Hf3Rh4Ag (space group R-3m)
functional: r2SCAN meta-GGA
L* (CIELAB colour): 70
a* value: 3
b* (CIELAB color): -2
C*: 4

Ho2Ni2Pb (space group No. 65)
functional: r2SCAN meta-GGA
L* (CIELAB colour): 77
a* value: 3
b* (CIELAB color): -2
C*: 3

Hf4PS5 (space group C2/m)
functional: r2SCAN meta-GGA
L* (CIELAB colour): 66
a* value: 1
b* (CIELAB color): 5
C*: 5

HfNiGe (space group No. 62)
functional: r2SCAN meta-GGA
L* (CIELAB colour): 75
a* value: 2
b* (CIELAB color): 3
C*: 4